Computed values

formula & symmetry & method & shear modulus [GPa] & Young's modulus [GPa] & Poisson ratio & density [g/cm³] & hydrostatic bulk modulus [GPa] & universal anisotropy index \\
\hline
Pt$_{2}$BaSb & R$\bar{3}$m & r2SCAN+rVV10 & 28.1 & 75.2 & 0.34 & 10.7 & 75.0 & 0.83 \\